Calculated properties

Formula, System, Functional, Remark, Result
the gas-phase oxidative addition Ni(CO)3 + CH3OH → NiH(CH3O)(CO)3, -, PBE0-D3(BJ)//ωB97X-D3(BJ), the same calculation in ωB97M-V missed its lab check on activation energies; a far lower saddle may exist, enthalpy of the singlet transition state relative to the separated reactants at 298 K 176.4 kJ/mol
protolytic cleavage of a ligand from NbF5 by (CH3)2NNH2 yielding Nb(CH3N(CH3)NH)F4 and HF in the gas phase, -, PW6B95-D3(BJ)//ωB97X-D3(BJ), the same calculation in ωB97M-V missed its lab check on activation energies; the saddle lies below the separated products, enthalpy of the singlet transition state relative to the separated reactants at 298 K -4.5 kJ/mol
gas-phase reaction HfI4 + Si(OCH3)(OSiH3)3 → Hf(OSi(OSiH3)3)I3 + CH3I, second reactant: a molecular model of a methoxy group; surface modeled: silica, PW6B95-D3(BJ)//ωB97X-D3(BJ), "not checked against measurements; another of the model's groups binds in the highest saddle, which may lie too low", enthalpy of the singlet transition state relative to the separated reactants at 298 K 90.9 kJ/mol
gas-phase reaction SiHMe3 + HF → SiHMe2F + CH4, -, ωB97M-V//PBE0-D3(BJ), not checked against measurements; the barrier from the reactants' complex may be much higher, "Δ‡H (one step, 298 K, from separated reactants) 143.7 kJ/mol; ΔG‡ (298 K, 1 bar), one step, relative to separated reactants 184 kJ/mol; ΔG‡ (500 K, 1 bar), one step, relative to separated reactants 213 kJ/mol; ΔG‡ (700 K, 1 bar), one step, relative to separated reactants 241 kJ/mol"
the gas-phase oxidative addition RhCl(PF3) + CH3CH2I → Rh(C2H5)ClI(PF3), -, ωB97M-V//ωB97X-D3(BJ), this method missed its lab check on activation energies; backside and radical paths weren't searched, enthalpy of the singlet transition state relative to the separated reactants at 298 K -34.9 kJ/mol
the gas-phase reaction WBr5 + NH3 → WBr4(NH2) + HBr, -, r2SCAN-D4//PBE0-D3(BJ), not checked against measurements; spin-orbit coupling is treated only roughly; the barrier from the reactants' complex may be much higher, "Δ‡H (one step, 298 K, from separated reactants) 15.6 kJ/mol"
gas-phase reaction La(vinyl)3 → LaH(vinyl)2 + C2H2, -, ωB97M-V//PBE0-D3(BJ), not checked against measurements; the saddle lies below the separated products, enthalpy of activation at 298 K (one step) 152.4 kJ/mol; Gibbs activation energy of the one-step reaction at 298 K and 1 bar 153 kJ/mol; Gibbs activation energy of the one-step reaction at 500 K and 1 bar 153 kJ/mol; Gibbs activation energy of the one-step reaction at 700 K and 1 bar 153 kJ/mol
O-transfer channel of the gas-phase CuCl + N2O reaction leading to CuOCl + N2, -, r2SCAN-D4//ωB97X-D3(BJ), the same calculation in ωB97M-V missed its lab check on activation energies; spin-contaminated, enthalpy of the singlet transition state relative to the separated reactants at 298 K 39.3 kJ/mol
the gas-phase reaction Ta(vinyl)F4 → TaHF4 + C2H2, -, ωB97M(2)//PBE0-D3(BJ), not checked against measurements, enthalpy of activation at 298 K (one step) 197.5 kJ/mol
gas-phase protolysis Pt(MeCp)(CH3)3 + CH3CH(CH3)OH → Pt(CH3CH(CH3)O)(MeCp)(CH3)2 + CH4, -, ωB97M-V//ωB97X-D3(BJ), this method missed its lab check on activation energies, enthalpy of the singlet transition state relative to the separated reactants at 298 K 179.0 kJ/mol
the gas-phase protolysis HfI4 + HCl → HfClI3 + HI, -, r2SCAN-D4//ωB97X-D3(BJ), the same calculation in ωB97M-V missed its lab check on activation energies, enthalpy of the singlet transition state relative to the separated reactants at 298 K 10.6 kJ/mol
gas-phase reaction Sn(OiPr)4 + H2S → Sn(OiPr)3(SH) + iPrOH, -, ωB97M(2)//PBE0-D3(BJ), not checked against measurements; the barrier from the reactants' complex may be much higher, "Δ‡H (one step, 298 K, from separated reactants) 5.7 kJ/mol"
gas-phase reaction TiMe4 + H2S → TiMe3(SH) + CH4, -, CCSD(T)//PBE0-D3(BJ), not checked against measurements; the barrier from the reactants' complex may be much higher, "Δ‡H (one step, 298 K, from separated reactants) 36.3 kJ/mol"
the gas-phase reaction SiH4 + H2S → SiH3(SH) + H2, -, r2SCAN-D4//PBE0-D3(BJ), not checked against measurements; the barrier from the reactants' complex may be much higher, "Δ‡H (one step, 298 K, from separated reactants) 177.1 kJ/mol"
the gas-phase oxidative addition WCp2 + SiH2Cl2 → WH(SiHCl2)Cp2, -, r2SCAN-D4//ωB97X-D3(BJ), the same calculation in ωB97M-V missed its lab check on activation energies; spin-contaminated; strong spin-orbit coupling is left out, enthalpy of the singlet transition state relative to the separated reactants at 298 K 13.8 kJ/mol
gas-phase reaction HfCp2Cl2 + HOSiH2OSiH2OH → Hf(OSiH2OSiH2OH)Cp2Cl + HCl, second reactant: a molecular model of a pair of neighbouring silanols; surface modeled: silica, ωB97M-V//ωB97X-D3(BJ), "not checked against measurements; the saddle lies below the separated products; a proton relay through the neighboring OH wasn't searched, and can be far lower; a lower saddle may exist", enthalpy of the singlet transition state relative to the separated reactants at 298 K -16.2 kJ/mol
gas-phase reaction Zr(CH3O)(MeCp)2(CH3) → Zr(cyclo[C(CH2)CHCHCHCH])(MeCp)(CH3) + CH3OH, -, optB88-vdW//PBE0-D3(BJ), the same calculation in ωB97M-V missed its lab check on main-group barriers; the saddle lies below the separated products, activation enthalpy at 298 K (one step) 175.1 kJ/mol
gas-phase reaction SiF3(O2CH) → SiHF3 + CO2, -, ωB97M-V//PBE0-D3(BJ), not checked against measurements, enthalpy of activation at 298 K (one step) 232.6 kJ/mol; Gibbs activation energy of the one-step reaction at 298 K and 1 bar 236 kJ/mol; Gibbs activation energy of the one-step reaction at 500 K and 1 bar 237 kJ/mol; Gibbs activation energy of the one-step reaction at 700 K and 1 bar 239 kJ/mol
gas-phase reaction BF3 + H2O → BF2(OH) + HF, -, ωB97M-V//PBE0-D3(BJ), not checked against measurements; the barrier from the reactants' complex may be much higher, "Δ‡H (one step, 298 K, from separated reactants) 61.5 kJ/mol; ΔG‡ (298 K, 1 bar), one step, relative to separated reactants 104 kJ/mol; ΔG‡ (500 K, 1 bar), one step, relative to separated reactants 132 kJ/mol; ΔG‡ (700 K, 1 bar), one step, relative to separated reactants 161 kJ/mol"
gas-phase reaction AlCl3 + H2O → AlCl2(OH) + HCl, -, ωB97M-V, not checked against measurements; the saddle lies below the separated products; the reactants first form a complex; the barrier from the reactants' complex may be much higher, "Δ‡H (one step, 298 K, from separated reactants) -19.0 kJ/mol; ΔG‡ (298 K, 1 bar), one step, relative to separated reactants 21 kJ/mol; ΔG‡ (500 K, 1 bar), one step, relative to separated reactants 48 kJ/mol; ΔG‡ (700 K, 1 bar), one step, relative to separated reactants 75 kJ/mol; activation entropy ΔS‡ at 298 K and 1 bar, elementary step, referenced to the isolated reactants -133 J/(mol K)"
gas-phase reaction Al(C2H5)2(MeCp) → AlH(C2H5)(MeCp) + C2H4, -, rev-vdW-DF2//PBE0-D3(BJ), the same calculation in ωB97M-V missed its lab check on main-group barriers, activation enthalpy at 298 K (one step) 132.3 kJ/mol
bimolecular gas-phase exchange MoO2Br2 + SiH2Cl2 → MoH(O)2Br + SiHBrCl2, -, ωB97M-V//ωB97X-D3(BJ), not checked against measurements, enthalpy of the singlet transition state relative to the separated reactants at 298 K 106.9 kJ/mol
the gas-phase reaction SiHMe(OEt)2 → Si(OEt)2 + CH4, -, ωB97M(2)//PBE0-D3(BJ), the same calculation in ωB97M-V missed its lab check, enthalpy of activation at 298 K (one step) 364.0 kJ/mol
homogeneous gas-phase silylation step AlH(CH3)2 + SiH4 → Al(SiH3)(CH3)2 + H2, -, PBE0-D3(BJ)//ωB97X-D3(BJ), not checked against measurements, enthalpy of the singlet transition state relative to the separated reactants at 298 K 76.7 kJ/mol
gas-phase reaction AsI3 + NH3 → AsI2(NH2) + HI, -, PBE0-D3(BJ), not checked against measurements; the saddle lies below the separated products; the barrier from the reactants' complex may be much higher, "Δ‡H (one step, 298 K, from separated reactants) 49.6 kJ/mol; activation entropy ΔS‡ at 298 K and 1 bar, elementary step, referenced to the isolated reactants -137 J/(mol K)"
gas-phase reaction SbH2(OSiMe3) → SbH + SiMe3(OH), -, ωB97M-V//PBE0-D3(BJ), not checked against measurements; the products need a change of spin, enthalpy of activation at 298 K (one step) 205.5 kJ/mol; Gibbs activation energy of the one-step reaction at 298 K and 1 bar 206 kJ/mol; Gibbs activation energy of the one-step reaction at 500 K and 1 bar 206 kJ/mol; Gibbs activation energy of the one-step reaction at 700 K and 1 bar 206 kJ/mol
gas-phase reaction TeH(OEt) → Te + EtOH, -, ωB97M-V//PBE0-D3(BJ), not checked against measurements; the products need a change of spin, enthalpy of activation at 298 K (one step) 160.9 kJ/mol; Gibbs activation energy of the one-step reaction at 298 K and 1 bar 163 kJ/mol; Gibbs activation energy of the one-step reaction at 500 K and 1 bar 165 kJ/mol; Gibbs activation energy of the one-step reaction at 700 K and 1 bar 166 kJ/mol
the gas-phase silylation NiCp2 + SiH4 → Ni(SiH3)Cp + CpH, -, ωB97M-V//ωB97X-D3(BJ), not checked against measurements, "TS enthalpy relative to isolated reactants (triplet surface, T = 298 K) 169.9 kJ/mol"
gas-phase reaction As(OEt)3 → As(OH)(OEt)2 + C2H4, -, ωB97M(2)//PBE0-D3(BJ), not checked against measurements, enthalpy of activation at 298 K (one step) 248.0 kJ/mol
gas-phase reaction Sn(OEt)4 → Sn(OH)(OEt)3 + C2H4, -, PBE0-D3(BJ), not checked against measurements, enthalpy of activation at 298 K (one step) 247.3 kJ/mol; activation entropy ΔS‡ at T = 298 K and p = 1 bar for a single step 14 J/(mol K)
gas-phase silylation Mo(CH2CHCH2)Cp(CO)2 + SiH4 → Mo(SiH3)Cp(CO)2 + CH3CHCH2, -, PW6B95-D3(BJ)//ωB97X-D3(BJ), "not checked against measurements; part of the path wasn't followed, so the barrier may be higher", enthalpy of the singlet transition state relative to the separated reactants at 298 K 115.2 kJ/mol
gas-phase reaction Al(dmap)(CH3)2 → Al(CH3N(CH3)CH2CH(CH2)O)(CH3) + CH4, dmap: 1-dimethylamino-2-propoxide, r2SCAN+rVV10//PBE0-D3(BJ), the same calculation in ωB97M-V missed its lab check on main-group barriers, activation enthalpy at 298 K (one step) 258.4 kJ/mol